Computed values

Calculations on Y6LuGaO [F-43m] with r2SCAN+rVV10 (remark: doubtful: it includes the strain energy of another functional's geometry) yield a mixing enthalpy with respect to Fm-3m Y<sub>6</sub>Ga<sub>2</sub>O and Fm-3m Y<sub>6</sub>Lu<sub>2</sub>O of 28.90 meV/atom.
Calculations on ZnSnSiO5 [C2/c] with rigid-ion Morse (force field) yield a max. Γ phonon freq. (computed cell) of 943.9 cm^-1.
Calculations on Cu<sub>2</sub>HgGeSe<sub>2</sub>Te<sub>2</sub> [#42] with SevenNet-l3i5 (machine-learned potential) yield an average volume per atom of 26.7 A^3/atom.
With mBEEF, we obtain for a (100) slab of Sc<sub>2</sub>ZrAl<sub>5</sub> [#139] (d<sub>slab</sub> = 10.2 Å) a density of electronic states g(E) within roughly 0.2 eV on either side of the Fermi level of 0.471 states/eV per atom.
With r2SCAN, we obtain for Y<sub>9</sub>Al<sub>3</sub>N<sub>2</sub> [#164] a unit-cell edge length a of 6.768 Å and a unit-cell parameter c of 8.307 Å.
Calculations on a neutral V<sub>Al</sub> center (site 5 of 5) in Pt<sub>2</sub>Cu<sub>4</sub>Al<sub>9</sub> [#146] (30-atom supercell, referenced to the pure elements) with PET-OMat-S (machine-learned potential) yield a defect formation energy of 1.39 eV.
Calculations on a Bi<sub>Pb</sub> center in K<sub>2</sub>Pb<sub>2</sub>O<sub>3</sub> [#199] (1-in-8 replacement) with RS-DDH (remark: doubtful) yield a net spin magnetisation per cell of 1 μ_B.
Calculations on Ga2AlP2Sb [Cm] with LDA yield a calculated E<sub>g</sub> of 0.75 eV.
With r2SCAN, we obtain for a (101) film of CrAl4 (about 12 Å thick ({215} on the underlying tetragonal axes), with Ga for the outermost Al) a density of electronic states g(E) within roughly 0.2 eV on either side of the Fermi level of 0.462 states/eV per atom, a spin polarisation near the Fermi level of -21.90 % and a highest spin magnetic moment among all atomic sites of 3.406 μ_B.
Calculations on KPtF<sub>6</sub> [#166] with r2SCAN yield a formation enthalpy of -1.92 eV/atom.
With HSE06, we obtain for a neutral V<sub>Se</sub> center (site 1 of 2) in ScSe [#194] (supercell of 32 atoms, under scandium-rich conditions) (remark: doubtful: it includes the strain energy of another functional's geometry) a defect formation energy of 0.61 eV.
With HSE06, we obtain for a Cu<sub>Ni</sub> center (next to 4 Al and 8 Ni) in ZrNi<sub>6</sub>Al [#123] (1-in-24 replacement) a substitutional energy of -0.22 eV.
With HSE06, we obtain for MgGa2HfO6 [R3] an average volume per atom of 10.5 A^3/atom.
With HSE06+D3, we obtain for InSbSe [Cm] an average volume per atom of 34.1 A^3/atom.
Calculations on ordered SnS<sub>0.5</sub>Se<sub>1.5</sub> [#8] with GW (G0W0@PBE) yield a calculated E<sub>g</sub> of 1.44 eV.
With r2SCAN, we obtain for CrRh<sub>2</sub>Ni<sub>5</sub> [#55] a density of electronic states g(E) within roughly 0.4 eV on either side of the Fermi level of 1.413 states/eV per atom.
With HISS, we obtain for a (11-20) slab of LiCrSe<sub>2</sub> [#166] (d<sub>slab</sub> = 7.3 Å) a CBM depth below vacuum of 4.57 eV.
Calculations on perovskite KUO<sub>3</sub> with HSE06 yield a net magnetization of 0.20 μ_B/atom.
Calculations on a thin film exposing the (110) face of RhCu<sub>4</sub>Al<sub>5</sub> (roughly 9 Å in thickness, a {310} face of the cubic parent, outermost copper substituted with cobalt) with MGGAC yield a density of electronic states g(E) within roughly 0.2 eV on either side of the Fermi level of 0.409 states/eV per atom and a spin polarisation near the Fermi level of -21.60 %.
Calculations on SrSc<sub>2</sub>Te<sub>4</sub> [#11] with HSE06 yield a calculated largest E<sub>g</sub> near the Fermi energy of 0.793 eV and a calculated occupied-unoccupied gap of 0.793 eV.
Calculations on Fe11Si5 [Pm-3m] with PBEsol+DMFT yield a maximum long-time d-shell magnetic moment in the paramagnetic phase of 2.374 μ_B and a max. d-shell μ<sub>inst</sub> of 2.629 μ_B.
Calculations on a (100) slab of ordered Hf<sub>0.5</sub>Ti<sub>0.5</sub>C [#59] (d<sub>slab</sub> = 9.5 Å) with MVS yield a density of electronic states g(E) within roughly 0.2 eV on either side of the Fermi level of 0.252 states/eV per atom.
Calculations on an Al<sub>Ge</sub> center in Ru<sub>4</sub>Zn<sub>2</sub>GaGe [#123] (1-in-4 replacement) with r2SCAN+D3(BJ) (remark: doubtful: it includes the strain energy of another functional's geometry) yield a substitutional energy of -0.51 eV.
With LDA, we obtain for Fe substituting for Ni in Sc4IrNi2Cu [R-3m] (12.5% Fe) a density of electronic states g(E) within roughly 0.4 eV on either side of the Fermi level of 0.623 states/eV per atom.